First-principles data

Compound & Case & Method & Remark & Result \\
\hline
low-density amorphous structure of InGaZnO$_4$ at 5.53 grams per cubic centimetre & Zn atom (bonded to 3 O; to 4 O without the defect; 2.58 Å from the defect) at an O vacancy holding two H (charge +2; as one H on metal and a hydroxyl; the missing O was bonded to 2 In and 1 Zn; nearest metals In at 2.1 Å, In at 2.1 Å, Zn at 2.6 Å, Zn at 3.6 Å and Zn at 3.6 Å) & LAK on r2SCAN geometries & such values missed their lab check; a learned potential made the glass & ⁶⁷Zn quadrupole coupling constant (C_Q) 54.6 MHz \\
amorphous In-Ga-Zn oxide (In:Ga:Zn = 2:1:2) & Zn atom (bonded to 4 O at 1.90 to 2.23 Å), defect-free, quenched sample 1 & HSE06 on r2SCAN geometries & such values missed their lab check; a learned potential made the glass & ⁶⁷Zn quadrupole coupling constant (C_Q) 35.3 MHz \\
a-InGaZnO (In:Ga:Zn = 1:3:6) & Zn atom (bonded to 4 O; to 5 O without the defect; 2.47 Å from the defect) at an O vacancy holding one H (charge +1; as H on metal; the missing O was bonded to 2 Ga and 2 Zn; nearest metals Ga at 1.9 Å, Zn at 2.1 Å, Zn at 2.5 Å, Ga at 3.0 Å and Zn at 3.1 Å) & DFT (r2SCAN) & such values missed their lab check; a learned potential made the glass & ⁶⁷Zn quadrupole coupling constant (C_Q) 41.4 MHz; quadrupole asymmetry parameter η 0.16 \\
amorphous In-Ga-Zn oxide (In:Ga:Zn = 3:1:2) & Zn atom (bonded to 5 O; to 4 O without the defect; 2.76 Å from the defect) at an O vacancy (charge +2; the missing O was bonded to 3 In and 1 Zn; nearest metals In at 2.4 Å, In at 2.5 Å, In at 2.6 Å, Zn at 2.8 Å and In at 3.5 Å) & DFT (r2SCAN) & such values missed their lab check; a learned potential made the glass & ⁶⁷Zn quadrupole coupling constant (C_Q) -21.6 MHz; quadrupole asymmetry parameter η 0.50 \\
a-InGaZnO (In:Ga:Zn = 2:3:1) & Zn atom (bonded to 3 O and 1 H; to 4 O without the defect; 2.25 Å from the defect) at an O vacancy holding two H (charge 0; as two H on metals; the missing O was bonded to 2 In, 1 Ga and 1 Zn; nearest metals In at 1.8 Å, Ga at 2.1 Å, Zn at 2.4 Å, In at 2.4 Å and In at 3.4 Å) & HSE06 on r2SCAN geometries & such values missed their lab check; a learned potential made the glass & ⁶⁷Zn quadrupole coupling constant (C_Q) 44.4 MHz \\
a-InGaZnO (In:Ga:Zn = 2:1:1) & Zn atom (bonded to 4 O at 1.89 to 2.04 Å) (the higher in coupling of 2 such), non-defective cell, melt-quench realization 7 & LAK on r2SCAN geometries & such values missed their lab check; a learned potential made the glass; the sign means little, as η is near 1 & ⁶⁷Zn quadrupole coupling constant (C_Q) -15.6 MHz \\
a-InGaZnO (In:Ga:Zn = 1:1:4) & Zn atom (bonded to 4 O; 3.97 Å from the defect) at interstitial H (charge -1; as a hydroxyl; nearest metals In at 2.5 Å, Zn at 2.7 Å, Zn at 2.7 Å, Zn at 2.7 Å and Zn at 2.7 Å) & DFT (r2SCAN) & such values missed their lab check; a learned potential made the glass; metals trap two of the electrons, and in HSE06 such forms are almost never as stable as charge +1; includes a lasting rearrangement of the glass & ⁶⁷Zn quadrupole coupling constant (C_Q) -22.9 MHz; quadrupole asymmetry parameter η 0.59 \\
a-InGaZnO (In:Ga:Zn = 1:1:2) & Zn atom (neighbours O at 1.92, 1.97 and 2.04 Å; H at 1.67 Å; nearest metal In at 3.07 Å; 1.67 Å from the defect) at an O vacancy holding one H (charge -1; as H on metal; the missing O was bonded to 3 In and 1 Zn; nearest metals Zn at 1.9 Å, In at 2.2 Å, In at 2.6 Å, In at 3.1 Å and Zn at 3.7 Å) & LAK on r2SCAN geometries & such values missed their lab check; a learned potential made the glass; metals trap two of the electrons, and in HSE06 such forms are almost never as stable as charge +1; includes a lasting rearrangement of the glass & ⁶⁷Zn quadrupole coupling constant (C_Q) -15.7 MHz; quadrupole asymmetry parameter η 0.20 \\